Simulation summary

amorphous Fe86P14 by DFT-r2SCAN (remark: a learned potential made the glass) => ρ 7.259 g/cm3, average coordination number 12.4, mean bond length 2.569 Å, formation energy -0.0423 eV per atom
amorphous In$_{20.9}$Zn$_{10}$Zr$_{5.2}$Sn$_{4}$O$_{59.8}$ by r2SCAN with HSE06's shift (remark: a learned potential made the glass) => refractive index at 633 nm 2.109